Task: estimate the DFT (r2SCAN) result for an O atom (bonded to 1 In, 1 Ga and 1 Zn; 2.76 Å from the defect) at an O vacancy holding one H (charge -1; as H on metal; the missing O was bonded to 2 In and 1 Ga; nearest metals Zn at 1.5 Å, In at 1.9 Å, Zn at 2.1 Å, Zn at 2.6 Å and Ga at 3.0 Å) in amorphous InGaZnO4 (cooled at 270 K/ps) (remark: not checked against measurements; a learned potential made the glass; metals trap two of the electrons, and in HSE06 such forms are almost never as stable as charge +1; includes a lasting rearrangement of the glass; without the cell's charged background, about 0.2 eV higher per unit of positive charge; with the core hole its sign may differ).
Answer: initial-state O 1s binding-energy shift (relative to its element's mean in the defect-free film) 0.07 eV and initial-state O 1s binding-energy shift (relative to the same atom without the defect) -0.18 eV